Task: estimate the GGA-PBE result for hexagonal Ba2Ti2Se3Te3 (P-6m2) (constrained to the Ba2Zr2Se3Te3 lattice).
Answer: DOS within ~0.2 eV of EF 0.427 states/eV per atom

Task: estimate the WC result for orthorhombic Ni-Au-Sn compound Ni3Au3Sn2 (Amm2).
Answer: DOS within ~0.2 eV of EF 0.602 states/eV per atom

Q: What does DFT-LDA give for Bi2RuFeO6 (R3) (+3% uniaxial strain along [0001], other dimensions held)?
A: The DOS within ~0.2 eV of EF is 0.780 states/eV per atom, the spin polarization around the Fermi energy is 20.82 % and the max. atomic spin moment ms is 3.563 Bohr magnetons.

Task: estimate the GGA-PBE result for rhombohedral Hf2CO (R-3m).
Answer: DOS within ~0.2 eV of EF 0.263 states/eV per atom and mean Fermi velocity ⟨vF⟩ 6.991 10⁵ m/s

Q: What does r2SCAN meta-GGA give for Ir2GeSi2 (I4/mmm) (+0.75% biaxial strain in the (001) plane)?
A: The DOS within ~0.2 eV of EF is 0.369 states/eV per atom, the E_strain is 1.923 meV/atom and the mean in-plane stress σ∥ (positive = tensile) is 2.419 GPa.

Q: What does GGA-PBEsol give for orthorhombic Ir-Co compound IrCo5 (Cmmm) (under uniaxial strain of -1% in the [100] direction)?
A: The DOS within ~0.2 eV of EF is 1.434 states/eV per atom, the spin polarization around the Fermi energy is -28.55 %, the max. atomic spin moment ms is 1.523 Bohr magnetons, the E_strain is 0.638 meV/atom and the σ_uniaxial (tensile > 0) is -1.879 GPa.

Task: estimate the TPSS result for V6PbGe (P-6m2).
Answer: DOS within ~0.2 eV of EF 1.220 states/eV per atom

Q: What does GGA-PBEsol give for LaRhGe3 (I4mm)?
A: The DOS within ~0.2 eV of EF is 0.328 states/eV per atom, the direction-averaged Drude plasma frequency is 3.925 eV, the intraband plasma energy for polarisation parallel to the basal plane is 3.917 eV, the ωp ∥ c is 3.941 eV, the ρ0λ averaged over transport directions is 19.65 10⁻¹⁶ Ω m² and the product of resistivity and electron mean free path in the ab plane is 20.15 10⁻¹⁶ Ω m².